formula; case; method; remark; electronic energy change from the isolated reactants to the product complex [kJ/mol]
Si(OH)3–SbH2 cluster model of Sb-doped silicon with its Si–Sb bond cleaved by HF2⁻ in aqueous solution; associative attack at 1 molar etchant, with 3 more water molecules included explicitly; ωB97M-V/SMD//B3LYP-D4; this method missed its lab check; -143.4
aqueous hydrolysis of the silicon model compound Si(OH)3-SiH(SiH3)2 at the Si-Si bond; associative pathway in pure water, 3 extra explicit H2O; ωB97M-V/SMD//B3LYP-D4; this method missed its lab check; -136.5
HF-induced splitting of Ga(OH)2(H2O)-AsH2 (GaAs model cluster) at its Ga–As bond under aqueous conditions; +1 explicit H₂O, etchant 1 mol/L, metal coordinates the incoming group first; ωB97M-V/SMD//B3LYP-D4; "this method missed its lab check; includes the metal's uptake of water; the metal may hold too few waters"; -50.0
aqueous cleavage of the Si-H bond of SiH2(NH2)-H (a cluster model of hydrogen-rich nitride or polysilazane) by HF; associative attack at 1 molar etchant, with 3 more water molecules included explicitly; ωB97M-V/SMD//B3LYP-D4; this method missed its lab check; -164.2